Calculations on a Ga vacancy near the interface of Al2O3 on GaN(0001) (interface 1: Ga-polar GaN(0001) against Al2O3, site 6.1 Å into GaN with 4 N neighbours) with hybrid DFT (HSE06) (remark: one site in one model; a metastable level; the defect moves or rebonds away from this site; a broken-symmetry spin state; this method missed its lab check; includes rebonding) yield a vertical transition level relative to the valence band maximum of GaN, q = +2 → +1 of 1.98 eV, a reorganization energy in the final charge state, q = +2 → +1 of 1.02 eV and a ΔQ = (Σ mi ΔR_i²)^½ between charge states +2 and +1 of 12.3 amu^½ Å. With hybrid DFT (HSE06), we obtain for H_i near the Si3N4/GaN interface, both polar faces of GaN (5.4 Å into the GaN from interface 2, the N face, (000-1), of GaN against Si3N4, bonded to 1 Ga + 1 N at charge +1, bonded to 3 Ga at charge -1) (remark: one site in one model; a metastable level; the H stays a proton, with its electrons on the stack's own atoms; this method missed its lab check; includes rebonding) a vertical transition level relative to the valence band maximum of GaN, q = -1 → 0 of 1.10 eV, a reorganization energy in the final charge state, q = -1 → 0 of 0.86 eV and a ΔQ = (Σ mi ΔR_i²)^½ between charge states 0 and -1 of 5.6 amu^½ Å.